Computed values

Within r2SCAN+rVV10, Ga₂Al₇As₉ in P6₃cm, no. 185 is found to have a shear modulus of 45 GPa and a tensile modulus of 112 GPa. Within r²SCAN, Sc₃WRe₅ in R3̄m, no. 166 is found to have a mean atomic volume of 17.3 Å³/atom. Within r2SCAN+rVV10, NbVO5 in Pmn21 is found to have a total magnetic moment per atom of 0.00 μB per atom. Within r²SCAN, YCuMg₃S₅ in C2/m, no. 12 is found to have a mean atomic volume of 18.1 Å³/atom. Within RPA, on RPBE's structures, the (0001) face of Nb₂Au₂C in P3̄m1, no. 164 (sites: 2) is found to have a CO adsorption energy (RPA) of -0.41 eV. Nb₁₁VSi₁₁B in Amm2, no. 38 was studied in r²SCAN, where its mean atomic volume equals 14.9 Å³/atom. Within the study of adsorption in HSE06+D4 (starting from r2SCAN's structures), the (21-1) surface of Y2AlVO6 in P21/c (slab: large) is found to have an energy of adsorption of hydrogen from D4-corrected HSE06 of -0.26 eV. Within HSE06, Ba₂Sr₂O(O₂)₃ in Pmma, no. 51 is found to have a calculated lowest direct bandgap of 4.49 eV. Within DD-r2SCANH with spin-orbit coupling, LaBe₃H₉ in P1, no. 1 is found to have a bandgap difference (lowest direct − fundamental, DD-r2SCANH) of 0.27 eV. RbErS₂ in R3̄m, no. 166 was studied in HSE06 (remark: 4f levels left out), where its calculated lowest direct bandgap equals 4.05 eV and its calculated band gap with SOC equals 3.20 eV. KLiCuPO4 in C2 was studied in HSE06, where its total magnetic moment per atom equals 0.00 μB per atom. Cs2CoAl4Si2 in I4/mmm was studied in r2SCAN+rVV10, where its ΔHf equals -0.14 eV per atom. Within r2SCAN+rVV10, Bi7MoO8(NO3)8 in Cm is found to have a total magnetic moment per atom of 0.06 μB per atom. Within r2SCAN+rVV10, La2ReO4Cl2 in Cmmm is found to have a mass per unit volume of 5.76 g/cc, a formation energy with respect to competing phases of 152 meV per atom and a cohesive energy per atom of 6.19 eV per atom. The (010) surface of LaIrO3 in Pnma was studied in r²SCAN, where its surface energy σ equals 1.49 J m-2. He in an interstitial position (Heᵢ) in Ba₂U₂O₇ in Fd3̄m, no. 227 was studied in r²SCAN, where its He binding energy (one added atom) equals -0.64 eV, its effective volume of one added helium atom equals 2.2 Å³ and its net spin moment change of the simulation cell after inserting one helium atom equals 0.00 Bohr magnetons.